DFT results

BaAg2PbSi (space group I4mm) by PET-OMat-S (machine-learned potential) -> bulk modulus 49 GPa